non-crystalline In–Ga–Zn oxide with [In]:[Ga]:[Zn] = 2:3:1, O atom (bonded to 1 In, 1 Ga and 1 Zn; 3.05 Å from the defect) at an O vacancy holding one H (charge -1; as H on metal; the missing O was bonded to 1 In, 2 Ga and 1 Zn; nearest metals In at 1.6 Å, Ga at 2.0 Å, Ga at 2.1 Å, Zn at 2.7 Å and Ga at 3.5 Å)
functional: DFT (r2SCAN)
remark: not checked against measurements; a learned potential made the glass; it may ionize in a larger cell; metals trap two of the electrons, and in HSE06 such forms are almost never as stable as charge +1; without the cell's charged background, about 0.2 eV higher per unit of positive charge; with the core hole its sign may differ
ΔE<sub>B</sub>(O 1s, initial state) with respect to the pristine-film O average: -0.47 eV
initial-state O 1s core-level binding energy shift relative to the same atom in the defect-free structure: 0.08 eV